Calculated properties

crystal & case & functional & remark & desorption energy of the etch product [eV] \\
\hline
fluorinated α-Al2O3(0001), with 15.3 F per nm² & reaction Al(en)* + 3 F* → Al vacancy + AlF3(en)(g) (en = ethylenediamine) at a top Al atom (originally bonded to 3 O and 3 F), 1.37 nm² cell & rev-vdW-DF2//r2SCAN+rVV10 & not checked against measurements & 2.69 \\